Computed values

compound & symmetry & method & remark & formation energy [eV per atom] \\
\hline
ordered Cu$_2$GeSe$_{0.5}$S$_{0.5}$Te$_2$ & Cm & DFT-PBEsol & - & -0.11 \\
Ba$_3$Ag$_5$ & Cmcm & DFT-HSE06 & doubtful: it includes the strain energy of another functional's geometry & -0.24 \\